First-principles data

compound; method; transition-state Al–C bond length for the bond being broken [Å]; forming C-Ti bond distance at the TS [Å]; magnitude of the TS imaginary frequency with the slab atoms held fixed [1/cm]; transition-state net Bader charge of the adsorbate [e]; ΔZPE‡ (forward) [eV]
reaction Al(C2H5)3Cl* + TiCl3* → Al(C2H5)2Cl* + Ti(C2H5)Cl3* on the Al-terminated Al3Ti(110) surface; rev-vdW-DF2; 2.42; 3.14; 27; -1.89; 0.03